## orthorhombic In4AlP2Sb3 (Imm2), +0.5% (001) biaxial strain
r2SCAN meta-GGA results
elastic strain energy: 0.365 meV/atom
average in-plane stress (tensile positive): 0.390 GPa

## trigonal Te, under uniaxial strain of +1.5% in the [11-20] direction
r2SCAN+D3(BJ) results
elastic strain energy: 0.361 meV/atom
uniaxial stress (tension positive): 0.248 GPa